| formula | case | theory | remark | O 1s BE shift vs. mean O BE of the defect-free film [eV] |
|---|---|---|---|---|
| amorphous InGaZnO₄ generated with a cooling rate of 270 K/ps | O atom (neighbours Zn at 2.01 Å (which has 4 O), Zn at 2.06 Å (4 O), In at 2.21 Å (5 O), In at 2.22 Å (5 O)), defect-free, melt-quenched sample 8 | r²SCAN ΔSCF | not checked against measurements; a learned potential made the glass | 0.31 |